[r2SCAN+rVV10] Cl-terminated Si(110), reaction SiCl2(g) + Cl* → SiCl3* (insertion in a surface bond) at a surface Si atom, 1.25 nm² cell (remark: not checked against measurements; includes the strain of a crowded layer): activation barrier (from the adsorbed state) = 1.17 eV, transition-state energy (relative to the separated reactants) = 0.83 eV, reverse barrier = 1.79 eV, overall barrier (largest rise from any state to a later one) = 1.17 eV